Calculated properties

With DFT-r2SCAN, we obtain for Ba2Ru3B5 (C2, #5) a 46 component of the elastic stiffness tensor in Voigt notation of 6.4 GPa.

With DFT-r2SCAN, we obtain for Y2NiIr3P4 (P-4m2, #115) a formation energy of -1.06 eV atom⁻¹.

With DFT-r2SCAN, we obtain for La8Ru3Rh (Cm) a per-atom electron population of the occupied Rh(4d) states of 8.3 and a Rh 4d-band center vs. E_F (occupied states) of -2.85 eV.

With r²SCAN+U, we obtain for SrCaFeNbO6 (F-43m, #216) a Bader partial charge averaged over Sr sites of 1.64 e, a Bader partial charge averaged over Ca sites of 1.66 e, a Bader partial charge averaged over Fe sites of 1.96 e, a Bader partial charge averaged over Nb sites of 2.85 e and a Bader partial charge averaged over O sites of -1.35 e.

Calculations on Cm(SO4)Cl (P2_1/c, #14) with DFT-r2SCAN yield a mean atomic basin volume of curium from Bader analysis of 16.9 Å³, a mean S Bader volume of 3.4 Å³, a mean Cl Bader volume of 26.6 Å³ and a mean O Bader volume of 14.1 Å³.

With DFT-HSE06, we obtain for CaHI2 (C2/m, #12) a calculated band gap E_g of 4.98 eV.

With DFT-r2SCAN, we obtain for LaRh3Pt2 (P6/mmm, #191) a product of resistivity and electron mean free path along the least favourable axis of 12.1 ×10⁻¹⁶ Ω m².

With r²SCAN+rVV10, we obtain for C27H20Br2O3 (P1, #1) an energy separation ΔE to the next valence band of 0.03 eV.

With DFT-r2SCAN, we obtain for Yb3B5O12 (Pmna, #53) an effective electron mass in the b direction of 38 m0.

With r²SCAN+U, we obtain for nickel chromite (NiCr2O4) (Ima2, #46) a B/G of 2.97, a speed of longitudinal sound waves of 7.32 km s⁻¹, a transverse acoustic velocity of 3.53 km s⁻¹, a v_m of 3.96 km s⁻¹, a Θ_D of 542 K and a κ_min of 1.7 W/(m K).

Calculations on CaCu5 (P6/mmm) with DFT-r2SCAN yield a per-atom electron population of the occupied Cu(3d) states of 9.8 and a Cu 3d-band center vs. E_F (occupied states) of -3.14 eV.

Calculations on V2O3F3 (P1, #1) with r²SCAN+U shifted to the HSE06 gap yield a calculated absorption onset relative to the band gap of 0.15 eV, an E_onset (direct absorption, α = 10/μm) of 2.94 eV, a coefficient of direct absorption for 589 nm light of 0.00 per μm and a photovoltaic efficiency limit of a 0.5 μm film from direct optical transitions of 11.1 %.

Calculations on Mg3Zn9Ga2 (Immm) with DFT-r2SCAN yield a bare conduction-electron plasma energy E_p of 7.00 eV, a minimum unscreened ħω_p over polarizations of 6.36 eV, a lowest bulk plasmon energy of 12.49 eV, a −ε_1/ε_2 at 633 nm of 0.88, an absorptance averaged over the solar spectrum in the opaque limit of 18 % and a luminous transmittance T_lum for a 10 nm thin film of 12 %.

Calculations on Tl4Ca3F10 (I4/mmm, #139) with DFT-r2SCAN yield a calculated minimum direct band gap with spin-orbit coupling of 4.28 eV.

With DFT-HSE06, we obtain for NH4Zn(HPO4)(H2PO4) (P2_1/c, #14) a calculated band gap E_g of 6.70 eV.

With DFT-r2SCAN, we obtain for VSnSb (Fddd, #70) an incompressibility of 73 GPa.

Calculations on Sr6Ge2NF (Fm-3m, #225) with DFT-HSE06 yield a calculated band gap E_g of 0.37 eV.

With DFT-r2SCAN, we obtain for WCr8 (I4/mmm, #139) a 11 component of the elastic stiffness tensor in Voigt notation of 332 GPa, a 12 component of the elastic stiffness tensor in Voigt notation of 21.5 GPa, a 13 component of the elastic stiffness tensor in Voigt notation of 21.6 GPa, a 33 component of the elastic stiffness tensor in Voigt notation of 326 GPa, a 44 component of the elastic stiffness tensor in Voigt notation of 105 GPa and a 66 component of the elastic stiffness tensor in Voigt notation of 104 GPa.

With r²SCAN+U+rVV10, we obtain for CsMnICl2 (R-3m, #166) a minimum Mn–Cl interatomic distance of 2.53 Å, a minimum Mn–I interatomic distance of 2.84 Å, a minimum Cs–Cl interatomic distance of 3.81 Å and a minimum Cs–I interatomic distance of 3.89 Å.

Calculations on Na2PbPuS4 (P2/m, #10) with DFT-r2SCAN yield an effective electron mass in the b direction of 2.7 m0 and an effective electron mass in the a direction of 5.2 m0.

With DFT-r2SCAN, we obtain for CaIn15Sn4 (P4/mmm) an ε″ (interband, 0.5 eV) of 225, an ε″ (interband, 0.75 eV) of 118, an ε″ (interband, 1 eV) of 72, an ε″ (interband, 1.25 eV) of 48, an ε″ (interband, 1.5 eV) of 39 and an ε″ (interband, 2 eV) of 20.

With DFT-r2SCAN, we obtain for Mg2ZrTiN4 (P2/m, #10) a calculated min. direct gap of 0.91 eV.

With DFT-r2SCAN, we obtain for TiNbAs (Pmmn, #59) a Ti 3d projected DOS at the Fermi level (states/eV per Ti atom) of 1.07, a Nb 4d projected DOS at the Fermi level (states/eV per Nb atom) of 0.49, an As 4s projected DOS at the Fermi level (states/eV per As atom) of 0.010 and an As 4p projected DOS at the Fermi level (states/eV per As atom) of 0.084.

With r²SCAN+U, we obtain for Fe2Ti3Sb(PO4)6 (P1, #1) a per-atom electron population of the occupied Sb(5p) states of 1.3, a VBM-referenced center of mass of the occupied Sb 5p partial DOS of -6.44 eV, a per-atom electron population of the occupied P(3p) states of 1.0, a VBM-referenced center of mass of the occupied P 3p partial DOS of -7.35 eV, a per-atom electron population of the occupied O(2p) states of 5.0 and a VBM-referenced center of mass of the occupied O 2p partial DOS of -5.14 eV.